{"compound": "SiO2", "space_group": "No. 5", "experiment": "SiO2 (amorphous): electron mass 0.5 m_e (film, tunnelling effective mass, thermally grown thin oxide, Fowler-Nordheim tunnelling)", "method": "PBE", "effective mass of electrons [mₑ]": 0.54}
{"compound": "SnBr2", "space_group": "No. 62", "method": "r²SCAN+rVV10", "effective mass of electrons [mₑ]": 0.74}
{"compound": "ScTaPd2Ge2", "space_group": "R3m", "method": "PBE", "effective mass of electrons [mₑ]": 0.97}
{"compound": "ZrSiC2", "space_group": "No. 156", "system": "+1.6% biaxial strain in the (0001) plane, other dimensions held", "method": "r2SCAN", "effective mass of electrons [mₑ]": 0.78}
{"compound": "ZrSiO4", "space_group": "No. 216", "method": "LDA", "effective mass of electrons [mₑ]": 0.63}
{"compound": "Li4InVO6", "space_group": "Cm", "method": "LAK", "remark": "doubtful", "effective mass of electrons [mₑ]": 5.05}
{"compound": "Ca3NF3", "space_group": "Pm-3m", "method": "PBEsol", "effective mass of electrons [mₑ]": 0.47}
{"compound": "CsRbCd2F6", "space_group": "Fm-3m", "system": "-1% uniaxial strain along [111]", "method": "mBJ", "effective mass of electrons [mₑ]": 0.55}